{"formula": "MoVS3Se", "sg": "Pm", "case": "sheet, 2 layers", "xc": "r²SCAN+D3(BJ)", "cleaving energy [J m⁻²]": 0.49}
{"formula": "SnGeSe3", "sg": "P21/c", "case": "sheet, 1 layer", "xc": "rVV10", "cleaving energy [J m⁻²]": 0.46}
{"formula": "TeSe₂", "sg": "C2/m", "case": "two-dimensional structure, 3 layers", "xc": "r²SCAN+D3(BJ)", "cleaving energy [J m⁻²]": 0.37}
{"formula": "AsP", "sg": "P3m1", "case": "two-dimensional structure, 2 layers", "xc": "r²SCAN+D3(BJ)", "cleaving energy [J m⁻²]": 0.33}
{"formula": "Nb₂Sn₃S₁₀", "sg": "C2/m", "case": "two-dimensional structure, 2 layers", "xc": "r²SCAN+D3(BJ)", "cleaving energy [J m⁻²]": 0.34}
{"formula": "Li₂ThBr₆", "sg": "P3̄1m", "case": "two-dimensional structure, 1 layer", "xc": "r²SCAN+D3(BJ)", "cleaving energy [J m⁻²]": 0.18}
{"formula": "NbWS₂Te₂", "sg": "Cm", "case": "two-dimensional structure, 2 layers", "xc": "r²SCAN+D3(BJ)", "cleaving energy [J m⁻²]": 0.52}
{"formula": "ZrS2Br2", "sg": "P-1", "case": "sheet, 1 layer", "xc": "r²SCAN+D3(BJ)-ATM", "cleaving energy [J m⁻²]": 0.18}